Q: What does PBE give for BaCa3Ti4O12 (space group Im-3m)?
A: The ρ$_{calc}$ is 4.416 g/cm^3, the mean distance to the closest neighbouring atom is 2.119 Å, the a-axis lattice constant is 7.841 Å, the mean interatomic distance between barium and its 12 nearest neighbouring atoms is 2.809 Å and the mean interatomic distance between calcium and its 12 nearest neighbouring atoms is 2.760 Å.

Task: estimate the PBEsol result for LuSc$_{5}$Ta$_{2}$O$_{14}$ (space group C2).
Answer: ρ$_{calc}$ 6.402 g/cm^3, mean distance to the closest neighbouring atom 2.020 Å, a-axis lattice constant 10.01 Å, cell length b 7.140 Å, c-axis lattice parameter 7.155 Å and interaxial angle β in the conventional cell 90.52 °

Q: What does PBE+D3(BJ) give for ordered InSe$_{0.75}$S$_{0.25}$ (space group R3m)?
A: The ρ$_{calc}$ is 5.297 g/cm^3, the mean distance to the closest neighbouring atom is 2.630 Å, the a-axis lattice constant is 4.006 Å, the c-axis lattice parameter is 49.27 Å, the mean interatomic distance between selenium and its 3 nearest neighbouring atoms is 2.652 Å and the mean interatomic distance between sulfur and its 3 nearest neighbouring atoms is 2.565 Å.

Task: estimate the PBEsol result for Pb6Sn4SeS3Te6 (space group C2).
Answer: ρ$_{calc}$ 7.422 g/cm^3, mean distance to the closest neighbouring atom 3.007 Å, a-axis lattice constant 7.606 Å, cell length b 21.92 Å, c-axis lattice parameter 7.602 Å and interaxial angle β in the conventional cell 110.2 °

Q: What does PBE give for hexagonal Pt$_{2}$Si?
A: The ρ$_{calc}$ is 15.57 g/cm^3, the mean distance to the closest neighbouring atom is 2.431 Å, the a-axis lattice constant is 6.530 Å, the c-axis lattice parameter is 3.623 Å and the mean interatomic distance between silicon and its 9 nearest neighbouring atoms is 2.587 Å.
As measured, it has a density of 16.271 g/cm³ (β, Fe2P type, X-ray density) and a = 6.54, c = 3.606 Å (β, Fe2P type).

Task: estimate the PBEsol result for ordered Al$_{0.75}$In$_{0.25}$N (space group P$\bar{4}$3m).
Answer: ρ$_{calc}$ 4.512 g/cm^3, mean distance to the closest neighbouring atom 1.939 Å, a-axis lattice constant 4.525 Å, mean interatomic distance between indium and its 4 nearest neighbouring atoms 2.110 Å and mean interatomic distance between aluminum and its 4 nearest neighbouring atoms 1.915 Å

Task: estimate the r²SCAN result for Cd4TeS3 (space group Pm-3m).
Answer: ρ$_{calc}$ 6.224 g/cm^3, mean distance to the closest neighbouring atom 2.821 Å, a-axis lattice constant 5.643 Å, mean interatomic distance between tellurium and its 6 nearest neighbouring atoms 2.821 Å and mean interatomic distance between sulfur and its 6 nearest neighbouring atoms 2.821 Å

Task: estimate the PBE result for LaSnPb$_{2}$ (space group P4/mmm).
Answer: ρ$_{calc}$ 9.328 g/cm^3, mean distance to the closest neighbouring atom 3.480 Å, a-axis lattice constant 4.922 Å, c-axis lattice parameter 4.938 Å, mean interatomic distance between tin and its 12 nearest neighbouring atoms 3.484 Å and mean interatomic distance between lead and its 12 nearest neighbouring atoms 3.484 Å

Q: What does PBEsol give for Ti$_{3}$SiO$_{8}$ (space group Immm)?
A: The ρ$_{calc}$ is 4.271 g/cm^3, the mean distance to the closest neighbouring atom is 1.854 Å, the a-axis lattice constant is 5.784 Å, the cell length b is 6.329 Å, the c-axis lattice parameter is 6.365 Å and the mean interatomic distance between titanium and its 6 nearest neighbouring atoms is 1.950 Å.

Q: What does PBEsol give for LiZnPTe$_{3}$Se (space group P1)?
A: The ρ$_{calc}$ is 4.738 g/cm^3, the mean distance to the closest neighbouring atom is 2.417 Å, the a-axis lattice constant is 6.160 Å, the cell length b is 6.520 Å, the c-axis lattice parameter is 6.544 Å and the mean interatomic distance between selenium and its 3 nearest neighbouring atoms is 2.395 Å.

Task: estimate the PBE result for ZnCuCo4S8 (space group F-43m).
Answer: ρ$_{calc}$ 4.726 g/cm^3, mean distance to the closest neighbouring atom 2.266 Å, a-axis lattice constant 9.557 Å, mean interatomic distance between copper and its 4 nearest neighbouring atoms 2.296 Å and mean interatomic distance between zinc and its 4 nearest neighbouring atoms 2.323 Å

Task: estimate the PBEsol result for CdZn$_{5}$S$_{4}$TeSe (space group Cm).
Answer: ρ$_{calc}$ 4.902 g/cm^3, mean distance to the closest neighbouring atom 2.370 Å, a-axis lattice constant 13.15 Å, cell length b 3.943 Å, c-axis lattice parameter 11.16 Å and interaxial angle β in the conventional cell 115.1 °

Q: What does PBEsol give for Ca$_{4}$Ti$_{2}$SiGeO$_{12}$ (space group I4/mmm)?
A: The ρ$_{calc}$ is 4.297 g/cm^3, the mean distance to the closest neighbouring atom is 1.986 Å, the a-axis lattice constant is 5.341 Å, the c-axis lattice parameter is 14.87 Å, the mean interatomic distance between silicon and its 6 nearest neighbouring atoms is 1.804 Å and the mean interatomic distance between germanium and its 6 nearest neighbouring atoms is 1.898 Å.

Task: estimate the PBEsol result for Sc$_{3}$InGa$_{4}$N$_{8}$ (space group P1).
Answer: ρ$_{calc}$ 5.160 g/cm^3, mean distance to the closest neighbouring atom 1.988 Å, a-axis lattice constant 6.262 Å, cell length b 6.263 Å, c-axis lattice parameter 6.653 Å and mean interatomic distance between indium and its 4 nearest neighbouring atoms 2.133 Å

Task: estimate the PBEsol result for ordered In$_{1.5}$Al$_{0.5}$O$_{3}$ (space group R3).
Answer: ρ$_{calc}$ 6.724 g/cm^3, mean distance to the closest neighbouring atom 1.996 Å, a-axis lattice constant 5.333 Å, c-axis lattice parameter 14.06 Å and mean interatomic distance between indium and its 6 nearest neighbouring atoms 2.191 Å

Q: What does PBEsol give for NaLiCa$_{2}$H$_{2}$Si$_{2}$O$_{8}$ (space group P1)?
A: The ρ$_{calc}$ is 2.750 g/cm^3, the mean distance to the closest neighbouring atom is 1.610 Å, the a-axis lattice constant is 5.344 Å, the cell length b is 5.368 Å, the c-axis lattice parameter is 6.905 Å and the mean interatomic distance between sodium and its 6 nearest neighbouring atoms is 2.438 Å.

Task: estimate the PBE result for Li$_{2}$MgAg$_{3}$ (space group P$\bar{3}$m1).
Answer: ρ$_{calc}$ 5.904 g/cm^3, mean distance to the closest neighbouring atom 2.769 Å, a-axis lattice constant 4.578 Å, c-axis lattice parameter 5.606 Å, mean interatomic distance between magnesium and its 8 nearest neighbouring atoms 2.828 Å and mean interatomic distance between lithium and its 8 nearest neighbouring atoms 2.793 Å

Q: What does PBEsol give for Ti$_{2}$GeO$_{6}$ (space group C2)?
A: The ρ$_{calc}$ is 2.853 g/cm^3, the mean distance to the closest neighbouring atom is 1.771 Å, the a-axis lattice constant is 9.251 Å, the cell length b is 5.595 Å, the c-axis lattice parameter is 5.951 Å and the interaxial angle β in the conventional cell is 92.37 °.

Q: What does PBE give for HgSb2O6 (space group P-31m)?
A: The ρ$_{calc}$ is 7.166 g/cm^3, the mean distance to the closest neighbouring atom is 2.069 Å, the a-axis lattice constant is 5.363 Å, the c-axis lattice parameter is 5.024 Å and the mean interatomic distance between antimony and its 6 nearest neighbouring atoms is 2.022 Å.
In experiments on HgSb2O6 (P-31m), a = 5.27, c = 4.81 Å (PbSb2O6 type).

Q: What does r²SCAN give for GeSiSO$_{3}$ (space group P1)?
A: The ρ$_{calc}$ is 2.911 g/cm^3, the mean distance to the closest neighbouring atom is 1.728 Å, the a-axis lattice constant is 4.895 Å, the cell length b is 5.080 Å, the c-axis lattice parameter is 5.390 Å and the mean interatomic distance between oxygen and its 2 nearest neighbouring atoms is 1.690 Å.

Q: What does PBE+D3(BJ) give for As$_{2}$S$_{3}$ (space group Pnma)?
A: The ρ$_{calc}$ is 3.934 g/cm^3, the mean distance to the closest neighbouring atom is 2.316 Å, the a-axis lattice constant is 11.05 Å, the cell length b is 3.556 Å, the c-axis lattice parameter is 10.57 Å and the mean interatomic distance between arsenic and its 3 nearest neighbouring atoms is 2.394 Å.
Experimentally, As2S3 (orpiment, P21/c) has a density of 3.49 g/cm³ (specific gravity).

Task: estimate the PBEsol result for ferroelectric LiNbO$_{3}$ (space group R3c).
Answer: ρ$_{calc}$ 4.667 g/cm^3, mean distance to the closest neighbouring atom 1.916 Å, a-axis lattice constant 5.134 Å, c-axis lattice parameter 13.82 Å and mean interatomic distance between niobium and its 6 nearest neighbouring atoms 1.999 Å
Measurements on it find a density of 4.65 g/cm³ (trigonal) and a = 5.148, c = 13.863 Å (trigonal, 298 K).

Task: estimate the r²SCAN result for Y2TaNbO8 (space group C2).
Answer: ρ$_{calc}$ 6.533 g/cm^3, mean distance to the closest neighbouring atom 1.956 Å, a-axis lattice constant 7.027 Å, cell length b 10.97 Å, c-axis lattice parameter 5.073 Å and interaxial angle β in the conventional cell 131.1 °

Task: estimate the PBEsol result for Na4TeSeO6 (space group P3).
Answer: ρ$_{calc}$ 3.693 g/cm^3, mean distance to the closest neighbouring atom 1.999 Å, a-axis lattice constant 5.665 Å, c-axis lattice parameter 6.382 Å, mean interatomic distance between tellurium and its 3 nearest neighbouring atoms 1.880 Å and mean interatomic distance between selenium and its 3 nearest neighbouring atoms 1.710 Å